Computed values

- unsupported (0001) nanosheet of 6 cation layers taken from the wurtzite polymorph of AlN (P6_3mc), 2×2 surface unit cell, area 33 Å², 2 Cl⁻ added to the positively charged face and an equal number of H⁺ to the negatively charged face: r2SCAN+rVV10 (remark: not checked against measurements; includes the effect of the field from its faces' net charge) excess normal force per unit width per face along the 6.20 Å cell edge (positive in tension) -3.78 N/m, excess stress per surface transverse to the 6.20 Å cell edge (positive values tensile) -4.64 N/m, magnitude of the excess shear stress per face along the 6.20 Å cell edge 0.03 N/m